Q: What does hybrid DFT (HSE06) give for the tungsten–vacancy complex (W_Hf–V_O) in monoclinic hafnium(IV) oxide (at the O site with 4 Hf neighbors (average distance 2.20 Å), spin moment 1 μB in the +1 charge state and 2 μB in the 0 charge state) (remark: such values missed their lab check)?
A: The emission width at 0 K (electron capture at charge +1) is 0.49 eV.

Task: estimate the DD-r2SCAN result for Mg on Si's site next to a vacancy of Si in 4H-SiC (P63mc) (on the hexagonal site of Si and the quasi-cubic site of Si, net spin 2 μB at charge -2 and 3 μB at charge -3) (remark: the same atoms are lower as another defect; the spin is unsure; may be a broken-symmetry spin state; the pair isn't bound at some charges; such values missed their lab check).
Answer: emission width at 0 K (electron capture at charge -2) 0.33 eV and emission width at 0 K (hole capture at charge -3) 0.33 eV

Q: What does DD-r2SCAN give for the carbon–vacancy complex (C_Al–V_O) in alpha-aluminum(III) oxide (R-3c) (spin magnetic moments of 2 and 1 μB in charge states -1 and -2, respectively) (remark: the same atoms are lower as another defect; it has rearranged away from the named sites; such values missed their lab check)?
A: The emission width at 0 K (electron capture at charge -1) is 0.92 eV and the emission width at 0 K (hole capture at charge -2) is 0.89 eV.

Q: What does DFT (r2SCAN) give for the oxygen–hydrogen complex (O_N–Hᵢ) in aluminium nitride (AlN) (spin magnetic moments of 1 and 0 μB in charge states +1 and 0, respectively) (remark: one charge is never the lowest (negative U); such values missed their lab check)?
A: The emission width at 0 K (electron capture at charge +1) is 0.80 eV.